Simulation summary

crystal, space group, functional, result
CaSn4Te5, I4/mmm, hybrid DFT (HSE06), computed direct band gap 0.54 eV; computed fundamental gap including spin–orbit effects 0.33 eV
Li2SrSnTe4, I-42m, r2SCAN+rVV10, volume 31.6 Å^3/atom